DFT results

OrbMol (a learned potential, on PBE0 structures) predicts that CF3COF leaving F3Si-OCF2CF3 has a barrier of 1.434 eV and a reaction energy of -0.103 eV.

MP2 (PySCF, basis: jun-cc-pV(Q+d)Z) gives the 2HF + F2(HO)Si-OSiH3 reaction a barrier of 0.174 eV and a reaction energy of -0.080 eV.

OrbMol (a learned potential, on PBE0 structures) gives the expulsion of COF2 from F2(HO)Si–OCF3 a barrier of 1.349 eV and a reaction energy of -0.098 eV.

MP2 (Psi4) predicts that the expulsion of COF2 from HF2Si–OCF3 has a barrier of 1.320 eV and a reaction energy of -0.225 eV.